Simulation summary

## Hg3In2Se5I2 (space group P1)
an optimally tuned hybrid with spin-orbit coupling results
theoretical band gap: 1.83 eV

## ZrSnTe (space group P4/nmm)
r2SCAN meta-GGA results
formation energy: -0.78 eV/atom

## Cu2GaAlS4 (space group I-4)
r2SCAN meta-GGA results
electronic permittivity: 6.65
lowest optical vibration at Γ: 83 cm⁻¹
highest vibration at Γ, with the longitudinal shift: 469 cm⁻¹
mean frequency of the polar vibrations: 280 cm⁻¹

## calcium oxyapatite (Ca10O(PO4)6)
r2SCAN, of the electrons alone, at long wavelengths results
refractive index: 1.674
birefringence: 0.004
observed: Ca10O(PO4)6 (voelckerite (apatite group)): refractive index = 1.633 (at 589 nm)

## CaCu4Al (space group Cmmm)
DFT (PBEsol) results
volume: 15.1 Å³/atom

## orthorhombic GeSe
r2SCAN+D4 results
holes' least distance to the next band, among the states near their edge: 0.22 eV
hole mass in the lightest direction: 0.06 mₑ
hole mass in the heaviest direction: 4.04 mₑ
holes' distance to the next band at their edge: 0.47 eV
mean electron mass within the layers: 0.21 mₑ

## Ba2Ca(BO3)2 (space group C2/m)
r2SCAN, of the electrons alone, at long wavelengths results
refractive index: 1.794
birefringence: 0.107

## Zr2B (space group P-3m1), wavelength: 633, thickness: 10
DFT (PBEsol) results
least plasma energy over polarisations: 2.41 eV
ratio of the second-greatest to the greatest of the three principal plasma energies: 1
reflectance at 633 nm: 54 %
plasmonic quality −ε1/ε2 at 633 nm: 0.08
lightness L*: 78
redness a*: -2

## CaCu2O2 (space group I41/amd)
HSE06 hybrid DFT results
theoretical band gap: 2.81 eV

## LiAgBr2 (space group Pmc21)
r2SCAN+rVV10, at 0 K, by one route results
spontaneous polarisation: 25.8 μC/cm²

## filled skutterudite CeOs4P12
DFT (PBEsol) results
volume: 15.3 Å³/atom

## NaLiUO4 (space group Pnma)
r2SCAN meta-GGA results
volume: 12.8 Å³/atom

## ordered TiSe0.5S0.5 (space group P-6m2)
r2SCAN meta-GGA results
net magnetic moment: 0.00 μB/atom

## AgSeF5 (space group P4)
r2SCAN meta-GGA results
mean electron effective mass: 1.20 m_e

## BaZn3Sb3 (space group C2/m)
r2SCAN meta-GGA results
density: 5.71 g/cm³
cohesive energy: 2.43 eV/atom
states at Fermi level: 0.072 per eV per atom

## GeBr5Cl (space group P1)
r2SCAN+rVV10 results
volume: 33.4 Å³/atom